DFT results

crystal	symmetry	method	lowest q = 0 optical phonon frequency ν<sub>opt</sub> (minus sign if imaginary) [cm-1]
tetragonal Hf<sub>5</sub>Mn<sub>4</sub>Cu	P4/mmm	MACE-MPA-0 (machine-learned potential)	44.26
Ta2MoPd9	P4/mmm	SevenNet-l3i5 (machine-learned potential)	-43.93
tetragonal Ti<sub>2</sub>TaMn	I4/mmm	PET-OMat-S (machine-learned potential)	100.1
orthorhombic SrCa<sub>3</sub>Ir<sub>2</sub>Ag<sub>2</sub>N<sub>2</sub>	Fmmm	SevenNet-0 (machine-learned potential)	-38.40
LaPt5As	P4/mmm	PET-OMat-S (machine-learned potential)	65.56
Sr4SnGeO8	Cmmm	MACE-MPA-0 (machine-learned potential)	-27.83
cubic Cr<sub>3</sub>As	Pm-3n	MACE-MPA-0 (machine-learned potential)	140.8
hexagonal ScPd<sub>2</sub>Al<sub>3</sub>	P6/mmm	GGA-PBEsol	-41.96